Simulation summary

Within DD-r²SCANH with spin-orbit coupling, cesium chromate (Cs₂CrO₄) (No. 62) is found to have an excess of the least direct gap over the band gap by DD-r2SCANH of 0.03 eV.
Within DFT-r2SCAN, Ca₃Tl₄ intermetallic (No. 148) is found to have a density of 7.75 g/cm³, an energy above competing phases of 15 meV/atom, a cohesive energy of 2.53 eV/atom and a states at Fermi level of 0.49 per eV per atom.
Within isotropic Eliashberg theory in r²SCAN, LaYIn₆ intermetallic (No. 123) is found to have a superconducting temperature by isotropic Eliashberg theory of 0.8 K.
Sc₂GeCl₂ (No. 166) was studied in DFT-HSE06, where its calculated least direct gap equals 1.00 eV.